First-principles data

[PET-OMat-S (machine-learned potential)] Mg2ZnN2 [I4/mmm, #139], under an applied pressure of 4 GPa: average lattice thermal conductivity at 300 K = 11.49 W/(m·K), κL (⊥ c, 300 K) = 11.58 W/(m·K), κL,c(300 K) = 11.31 W/(m·K), mean phonon thermal conductivity κph at 300 K, excluding phonon-isotope scattering = 12.04 W/(m·K)
[LAK] Hf3MoRu2 [P4/mmm] (remark: doubtful: it includes the strain energy of another functional's geometry): E_form = -0.59 eV atom⁻¹
[BLYP] Si3CGe2 [I-4m2, #119], ε_[110] = -1.2%, uniaxial: average DOS within approximately ±0.2 eV of the Fermi level = 0.050 states/eV per atom, total energy per atom referenced to zero strain = 1.107 meV/atom, σ_uniaxial (tensile > 0) = -1.571 GPa
[DFT-HSE06] Rb2InBi [Cmcm] (remark: without LO-TO splitting): top zone-centre optical mode = 111 cm^-1
[r²SCAN+rVV10] Sn3GeO4 [I4mm, #107]: Γ-point frequency of the computational cell's topmost phonon branch = 550.8 cm^-1
[r²SCAN+D4] RbK2H3 [Immm, #71]: mean atomic volume = 24.7 A^3/atom
[HISS] Ba3NP [P6_3/mmc, #194]: min. optical phonon freq. at Γ (imag. as negative) = -34.45 cm^-1
[DFT-r2SCAN] BaScCuSe3 [Cmcm]: calculated Eg = 0.87 eV
[PET-MAD-S 1.6 (machine-learned potential)] CSi3 [P3m1]: mean atomic volume = 14.6 A^3/atom
[DFT-HSE06] CaIrFeGe2 [F222, #22]: average DOS within approximately ±0.4 eV of the Fermi level = 0.307 states/eV per atom, near-EF spin polarization = 20.97 %, maximum spin magnetic moment on a single atom = 3.247 Bohr magnetons
[r²SCAN+D3(BJ)] BaMgZnGa2 [F222, #22]: mean atomic volume = 23.2 A^3/atom
[DFT-PBEsol] SnZn4S5 [Imm2, #44]: conduction-band effective mass = 0.68 m_0